Task: estimate the r²SCAN result for the (11-20) facet of Ba2GePd (space group R3m) (t_film = 6.7 Å).
Answer: work function 2.58 eV

Q: What does HSE give for a (110) film of ScAg8Zn2 (about 8 Å thick (on the ordered crystal's own axes), with Cd for the outermost Ag)?
A: The density of states within about 0.2 eV of the Fermi level is 0.335 states/eV per atom.

Task: estimate the GGA-PBEsol result for Mg2HfPd9 (space group P4/mmm).
Answer: density of states within about 0.4 eV of the Fermi level 0.792 states/eV per atom

Task: estimate the HISS+SOC result for the (100) facet of HgS2TeZn2 (space group Imm2) (t_film = 4.0 Å) (remark: doubtful: this k-mesh is coarse for a metal).
Answer: ionization potential 6.47 eV